PBEsol ΔSCF on r2SCAN geometries gives the B(Ge)–Bi(Ge) complex in germanium (at the measured lattice, charge 0, atom: B with 3 Ge at 2.13 Å and 1 Bi at 2.41 Å, part of the defect) (remark: such values missed their lab check, which had only other elements; one k-point can split like atoms by about 0.3 eV) a B 1s core-level binding energy shift relative to substitutional B on the Ge site in charge state -1 of 0.38 eV. RPBE ΔSCF on r2SCAN+rVV10 geometries gives a B atom (in B2H5; bonded to 4 H and B) of the adsorbed product of the step B2H6 → H* + B2H5* (B2H6 dissociates at its B-H bond) on uncovered (0001) face of cobalt (surface coverage 1.19 nm⁻²) (remark: not checked against measurements; the product may have lower forms) a work-function-corrected B 1s BE shift (adsorbate-free surface Φ added) relative to B bonded to 4 H and B in gas-phase B2H6 of -3.39 eV. HSE06 ΔSCF on r2SCAN+rVV10 geometries gives a B atom (in B2H6; bonded to 3 H, and to N of the surface) of reacted B2H6 (rearranged) on bare GaN(10-10) (coverage 1.01 per nm²) (remark: not checked against measurements; other products may be lower) a ΔBE(B 1s) vs. B bonded to 4 H and B in B2H6(g) of -2.22 eV. PBEsol ΔSCF on r2SCAN+rVV10 geometries gives a B atom (in BF2; bonded to 2 F, and to N of the surface) of reacted BF3 (split into BF2 (on N and Si) and F (on Si)) on pristine β-Si3N4(0001) (surface coverage 0.67 nm⁻²) (remark: not checked against measurements; the surface is metastable, as it has a lower form; other products may be lower; less sure, as electrons probably drifted into a level that the hole pulls down) a B 1s chemical shift referenced to the boron atom bonded to 3 F in the free BF3 molecule of -2.71 eV. PBEsol ΔSCF on r2SCAN geometries predicts that B on N's site next to interstitial H in h-BN (P63/mmc) (at the measured lattice, charge -1, atom: B with 1 H at 1.21 Å and 3 B at 1.56 to 1.60 Å, part of the defect) (remark: such values missed their lab check, which had only other elements) has a B 1s binding energy shift with respect to the pristine bulk of -6.52 eV. PBEsol ΔSCF on r2SCAN+rVV10 geometries predicts that a B atom (in B2H3; bonded to 2 H and B, and to 2 Pt of the surface; one of 2 alike) of reacted B2H6 (split into B2H3 (on Pt) and 3 × H (on Pt)) on uncovered (111) face of platinum (surface coverage 0.94 nm⁻²) (remark: not checked against measurements; other products may be lower) has a work-function-corrected B 1s BE shift (adsorbate-free surface Φ added) relative to B bonded to 4 H and B in gas-phase B2H6 of -2.10 eV.